Simulation summary

PdSi on Si(110), with segregated H / r2SCAN with HSE06 band edges (remark: this method failed its lab check) / Schottky barrier to the conduction band: 0.60 eV / Schottky barrier to the valence band: 0.52 eV
Hf2Si on Si(111), with segregated Al / r2SCAN with HSE06 band edges (remark: this method failed its lab check) / Schottky barrier to the conduction band: 0.59 eV / Schottky barrier to the valence band: 0.53 eV
Sc/GaP(001) metal-semiconductor junction / r2SCAN with HSE06 band edges (remark: this method failed a lab check: a barrier's change between two contacts on one III–V crystal; this method failed a lab check: a barrier's change between two nitrides or other such compounds on Si or Ge) / Schottky barrier to the conduction band: 0.75 eV / Schottky barrier to the valence band: 1.49 eV
TiS3(10-1) covered by Zr2Ni(110) / r2SCAN+rVV10 with HSE06 band edges (remark: this method failed a lab check: a barrier's change between two metals on one substrate) / Schottky barrier to the conduction band: 0.29 eV / Schottky barrier to the valence band: 0.79 eV
InxAl1−xAs (x = 0.5)/InxGa1−xAs (x = 0.5625) heterojunction grown on InP(110) / HSE06 + spin-orbit coupling / conduction-band offset (In0.5625Ga0.4375As minus In0.5Al0.5As): -0.528 eV / valence-band offset (In0.5Al0.5As minus In0.5625Ga0.4375As): -0.284 eV / calculated band gap of In0.5Al0.5As: 1.420 eV / calculated band gap of In0.5625Ga0.4375As: 0.608 eV
ScAg4/H-terminated diamond(111) metal-semiconductor junction / r2SCAN with HSE06 band edges (remark: this method failed its lab check) / Schottky barrier to the conduction band: 4.46 eV / Schottky barrier to the valence band: 0.83 eV
Pnma IrSi(011) on I4/mmm Hf3Te2(001) / r2SCAN+rVV10 / work per unit area to separate the interface into two free surfaces: 0.62 J/m^2 / shortest interfacial contact distance: 2.79 angstrom / work function of IrSi minus that of Hf3Te2: 0.83 eV
SrPd2(110)/AlGaAs2(112) [zincblende (110)] stack / r2SCAN+rVV10 / shortest interfacial contact distance: 2.38 angstrom / dipole potential step across the interface: -1.02 eV
P6/mmm YSi2(10-10) on P21/c As2Se3(010) / r2SCAN+rVV10 / shortest interfacial contact distance: 2.62 angstrom / dipole potential step across the interface: 0.03 eV
I41/a SrAu2O4(110) on C2/c ZrMo2O8(001) / r2SCAN+rVV10 / work per unit area to separate the interface into two free surfaces: 1.50 J/m^2 / shortest interfacial contact distance: 1.84 angstrom / dipole potential step across the interface: -1.06 eV
a-SiO2–La3Hf interface / r2SCAN (remark: a learned potential made the glass) / effective workfunction Φ_eff: 3.174 eV / vacuum work function of the electrode cleaved from the insulator: 2.699 eV
R-3m Sr3P2O8(0001) on C2/c Ta2O5(100) / r2SCAN+rVV10 with HSE06 band edges / valence-band offset (Sr3P2O8 minus Ta2O5): 0.89 eV / conduction-band offset (Sr3P2O8 minus Ta2O5): 3.74 eV
interstitial Cl at the C49-TiSi2(021)/Si(110) interface, 1.19×10¹⁴/cm² / HSE06 (remark: another sort of site lies lower; an idealized interface; the same calculation in r2SCAN failed its lab check) / electron barrier change due to interface doping, Φ_Bn(doped) − Φ_Bn(clean): -0.13 eV
BaMg2As2(0001)/Ga4GeO8(20-1) stack / r2SCAN+rVV10 / work per unit area to separate the interface into two free surfaces: 0.59 J/m^2 / shortest interfacial contact distance: 2.00 angstrom / dipole potential step across the interface: -1.15 eV
VIr3(100)/BaNb7O9(001) stack / r2SCAN+rVV10 / work per unit area to separate the interface into two free surfaces: 2.13 J/m^2 / shortest interfacial contact distance: 2.15 angstrom / work function of VIr3 minus that of BaNb7O9: 2.27 eV
Pd20Te7(01-12)/YScO3(001) stack / r2SCAN+rVV10 (remark: this method failed a lab check: work of separation) / work per unit area to separate the interface into two free surfaces: 1.19 J/m^2
CdxMg1−xS (x = 0.625)/MgS1−xSex (x = 0.1875) heterojunction grown on GaAs(110) / HSE06 + spin-orbit coupling / conduction-band offset (MgS0.8125Se0.1875 minus Cd0.625Mg0.375S): 0.891 eV / valence-band offset (Cd0.625Mg0.375S minus MgS0.8125Se0.1875): 0.412 eV / calculated band gap of Cd0.625Mg0.375S: 2.813 eV / calculated band gap of MgS0.8125Se0.1875: 4.115 eV
InTe(100)/V8N(100) stack / r2SCAN+rVV10 / work per unit area to separate the interface into two free surfaces: 2.68 J/m^2 / shortest interfacial contact distance: 2.65 angstrom / work function of InTe minus that of V8N: -0.47 eV
P-1 Ca2V2O7(100) on C2/m HgCdO2(11-1) / r2SCAN+rVV10 / work per unit area to separate the interface into two free surfaces: 0.82 J/m^2 / shortest interfacial contact distance: 2.34 angstrom / dipole potential step across the interface: 0.43 eV
interface between Pb(001) and Mo2N(101) / r2SCAN+rVV10 / reversible work per unit area to separate the interface into two free surfaces: 1.65 J/m^2 / min(W_sep, 2γ_metal): 0.93 J/m^2 / Young–Dupré contact angle: 0 ° / separation between the metal and substrate slabs: 1.80 angstrom
1L-WTe2/1L-WSSe / r2SCAN+rVV10 with HSE06 band edges / conduction-band offset (WTe2 minus WSSe): -0.257 eV
cubic CdSe(110)/CuInTe2(110) heterojunction / r2SCAN+rVV10 with HSE06 band edges (remark: this method missed its lab check) / conduction-band offset (CdSe minus CuInTe2): -0.45 eV
TiN(001) on WO3(−101) (monoclinic tungsten trioxide structure) / r2SCAN+rVV10 with HSE06 band edges / Schottky barrier to the conduction band: -0.04 eV
ZnGeP2(110)/CuAlSe2(110) heterojunction / r2SCAN+rVV10 (remark: not checked against measurements) / valence-band offset (ZnGeP2 minus CuAlSe2): -0.06 eV / conduction-band offset (ZnGeP2 minus CuAlSe2): -0.18 eV
PtSn/Cd2SeTe(001) metal-semiconductor junction / r2SCAN / areal energy density of the interface: 0.94 J/m^2
P63/m Ti3Se4(10-10) on R32 Ga7Te10(01-12) / r2SCAN+rVV10 with HSE06 band edges (remark: this method failed a lab check: a barrier's change between two metals on one substrate) / Schottky barrier to the conduction band: 0.48 eV / Schottky barrier to the valence band: 1.01 eV
interface between Sb(0001) and PbF2(110) / r2SCAN+rVV10 (remark: this method failed a lab check: a work of adhesion's change between two substrates) / reversible work per unit area to separate the interface into two free surfaces: 0.21 J/m^2 / min(W_sep, 2γ_metal): 0.21 J/m^2
Fd-3m MgCu2(110) on R-3m Sr2NI(0001) / r2SCAN+rVV10 / shortest interfacial contact distance: 2.65 angstrom / dipole potential step across the interface: 0.17 eV
RbI(100) covered by β-W(100) / r2SCAN+rVV10 with HSE06 band edges (remark: this method failed a lab check: a barrier's change between two metals on one substrate) / Schottky barrier to the conduction band: 1.57 eV / Schottky barrier to the valence band: 3.03 eV
ML Bi2Se3/ZrSiTe / r2SCAN+rVV10 / work of adhesion W_adh for rigid separation: 0.260 J/m^2 / sheet-to-surface distance: 3.452 angstrom / contact work function: 4.917 eV / ΔE_vac on adding the sheet: 0.120 eV
Hg0.625Zn0.0625Cd0.3125S/ZnSe1−xTex (x = 0.4375) heterojunction grown on InP(001) / HSE06 + spin-orbit coupling / conduction-band offset (ZnSe0.5625Te0.4375 minus Hg0.625Zn0.0625Cd0.3125S): 1.510 eV / valence-band offset (Hg0.625Zn0.0625Cd0.3125S minus ZnSe0.5625Te0.4375): -0.577 eV / calculated band gap of Hg0.625Zn0.0625Cd0.3125S: 0.953 eV / calculated band gap of ZnSe0.5625Te0.4375: 1.885 eV
interface between Cu3Au(111) and AlF3(11−20) / r2SCAN+rVV10 with HSE06 band edges / Schottky barrier to the conduction band: 1.94 eV